Calculated properties

Formula & Symmetry & Functional & Density of states within about 0.2 eV of the Fermi energy [states/eV per atom] & Mean Fermi speed [10⁵ m/s] & Hill shear modulus [GPa] & Isotropic Young's modulus in the Voigt–Reuss–Hill (VRH) scheme [GPa] & Stiffness matrix element C11 [GPa] & Stiffness matrix element C12 [GPa] \\
\hline
YHfCu$_{2}$ & #123 & DFT-PBEsol & 1.170 & 2.476 & 38.84 & 103.2 & 133.9 & 86.30 \\